Computed values

Formula	Case	Theory	Remark	Result
N on Si's site with added H near the interface of nitrided SiO2 on Si(001)	2.6 Å from interface 1 on the Si side	DFT (r2SCAN)	one site in one model; the passivant doesn't stay bonded at the defect; includes a wider rearrangement of the stack; the same calculation in HSE06 missed its lab check	transition level above valence band of Si (+1/0) 0.22 eV; transition level above valence band of Si (0/-1) 0.66 eV
interstitial Si near the interface of Si4O5N2 on Si(001)	4.4 Å into the amorphous Si4O5N2 from interface 1, bonded to 1 N + 1 O at charge +2, bonded to 1 H + 1 N + 1 O + 1 Si at charge 0	hybrid DFT (HSE06)	one site in one model; one charge is only metastable; the defect moves or rebonds away from this site; this method missed its lab check	transition level above valence band of Si (+2/0) -1.09 eV; transition level below conduction band of Si (+2/0) 2.22 eV; transition level above valence band of amorphous Si4O5N2 (+2/0) 1.27 eV; transition level below conduction band of amorphous Si4O5N2 (+2/0) 4.74 eV; transition level above valence band of Si (+1/0) -1.73 eV; transition level below conduction band of Si (+1/0) 2.86 eV